Calculated properties

## InGaZnO4 (space group P2/m), Ga on Zn's site next to a vacancy of Zn, Ga and Zn ordered in rows, charge 0, spin 1/2, about Cs symmetry, nucleus: O with 1 Zn at 2.02 Å and 3 In at 2.15 to 2.19 Å, 2.71 Å from the atom with the most spin
DD-PBE0 on HSE06 geometries results
remark: this charge is never the stable one
¹⁷O isotropic hyperfine coupling constant: -3.80 MHz
anisotropic ¹⁷O hyperfine coupling constant b (A∥ = a + 2b): -10.6 MHz
net spin within the atom's Voronoi cell: 0.057 electrons

## alpha-quartz SiO2, magnesium-for-silicon substitution complexed with a carbon-for-oxygen substitution, charge -1, spin 1/2, about C1 symmetry, nucleus: O with 2 Si at 1.60 to 1.65 Å, 2.83 Å from the atom with the most spin
HSE06 results
¹⁷O isotropic hyperfine coupling constant: -6.13 MHz
anisotropic ¹⁷O hyperfine coupling constant b (A∥ = a + 2b): -1.36 MHz
eQV_zz/h at the ¹⁷O nucleus: -5.96 MHz
EFG asymmetry parameter η: 0.12
net spin within the atom's Voronoi cell: 0.009 electrons
s contribution to the site's PAW-sphere spin magnetisation: 0.001 electrons

## B at the Σ7 (21-30)[0001] symmetric tilt grain boundary in hcp Ru, 1.64 solute atoms per nm²
RPBE results
remark: the same calculation in r2SCAN missed its lab check
segregation energy at the most stable site, relative to the most stable site in bulk Ru (negative = bound): -1.76 eV

## cleavage of the Si–O bond by H2SO4 in water for the SiF3-OSi(OH)3 cluster model of SiO2, associative mechanism, 3 additional explicit waters, preformed etchant complex at 1 mol/L
LC-ωPBE-D3(BJ)/SMD//B3LYP-D4 results
remark: this method missed its lab check; in ωB97M-V/SMD it lies below a neighboring minimum, so is no barrier from that side
relative Gibbs energy of the third transition state (hydrogen transfer, 25 °C, separated reactants = 0): 42.0 kJ mol⁻¹

## Si28B24N54C8H10 model of amorphous SiBCN with 8 at.% hydrogen, reaction Si-C + NH3 → Si-NH2 + H-C of one molecule with one Si-C bond, scission of one 1.93 Å bond chosen for its low-lying transition state, with 3 N and 1 C around the attacked silicon and 2 B and 2 Si around the leaving carbon, whose other bonds lie 95°, 112° and 129° from it
PBE0-D3(BJ) on r2SCAN+rVV10 geometries results
remark: the same calculation in r2SCAN+rVV10 missed its lab check on reaction energies; the glass is a bond-switching model; this glass's gap and easiest reactions may be those of defects
reaction energy relative to the gas-phase molecule and the pristine glass (negative = exothermic): -0.69 eV

## a-InGaZnO (In:Ga:Zn = 1:3:6), O atom (neighbours Ga at 1.84 Å (which has 4 O), Zn at 2.00 Å (4 O), Zn at 2.03 Å (4 O), Zn at 2.04 Å (5 O)), undefected host, quenched structure no. 1, broadening width 1 eV, energies corrected to reproduce the experimental peak in ZnO
r2SCAN with half a core hole results
remark: not checked against measurements; a learned potential made the glass
O K-edge XANES peak height (absolute cross section, peak 1 of 2): 1.45 Mb
absolute height of the 2nd of 2 peaks in the oxygen K-edge absorption spectrum: 1.20 Mb

## star-C4 adsorbed on Mo(321), star-C4: three bare carbon atoms around a fourth
r2SCAN+rVV10//rev-vdW-DF2 results
remark: the same calculation in rev-vdW-DF2 missed its lab check
formation energy ΔE_f with respect to gaseous CH4 and H2: 5.95 eV

## gas-phase silylation reaction SiH3N(CH3)2 + SiH4 → Si2H6 + HN(CH3)2
transition-state theory with Eckart tunneling on CCSD(T)//ωB97X-D3(BJ) results
remark: not checked against measurements
log10 of the high-pressure-limit rate constant (cm³ molecule⁻¹ s⁻¹) at 100 °C: -38.0
log10 of the high-pressure-limit rate constant (cm³ molecule⁻¹ s⁻¹) at 200 °C: -32.7
log10 of the high-pressure-limit rate constant (cm³ molecule⁻¹ s⁻¹) at 300 °C: -29.1
log10 of the high-pressure-limit rate constant (cm³ molecule⁻¹ s⁻¹) at 400 °C: -26.6

## SiBr3I on (110)-oriented tetragonal MoSi2 with a mixed Mo/Si terminating layer
detailed balance with unit sticking on RPBE//rev-vdW-DF2 results
remark: the same calculation in rev-vdW-DF2 missed its lab check on binding energies
desorption rate constant at 200 °C, log10(k/s⁻¹): 5.6
desorption rate constant at 300 °C, log10(k/s⁻¹): 7.5
desorption rate constant at 400 °C, log10(k/s⁻¹): 8.8

## BPSG with an atomic ratio B:P:Si = 3:2:14 (modeled as Si28B6P4O75), reaction B-O + HF → B-F + H-O of one molecule with one B-O bond, for one 1.35 Å bond taken as typical, with O (linking 1 B and 1 Si at 142°) displaced from the attacked B (3-fold coordinated by O)
r2SCAN+rVV10 results
remark: the glass is a bond-switching model
zero-point shift in the energy of the molecular precursor state at the bond (free gas and empty glass as reference): 0.07 eV
ZPE correction to ΔE_rxn (relative to the separated gas molecule and glass): 0.09 eV

## gaseous Zn(CH2SiMe3)Cl, name: chloro(trimethylsilylmethyl)zinc
binary-encounter-Bethe (BEB) theory on Hartree-Fock orbitals with an ωB97M-V threshold results
remark: not checked against measurements
σ_ion (total, electron impact, 10 eV): 0.0144 Å²
σ_ion (total, electron impact, 12 eV): 0.365 Å²
σ_ion (total, electron impact, 15 eV): 2.31 Å²
σ_ion (total, electron impact, 20 eV): 7.02 Å²
σ_ion (total, electron impact, 30 eV): 13.6 Å²
σ_ion (total, electron impact, 50 eV): 18.9 Å²

## clean m-HfO2(-111), O atom (in C5H7O2; bonded to C, and to Hf of the surface; one of 2 alike) of reacted acetylacetone (enol) (split into C5H7O2 (on Hf) and H (on O)), θ = 0.76 nm⁻²
PBEsol ΔSCF on r2SCAN+rVV10 geometries results
remark: not checked against measurements; other products may be lower
chemical shift ΔE_b of the O 1s photoelectron line against C-bonded O in acetylacetone vapour: -0.45 eV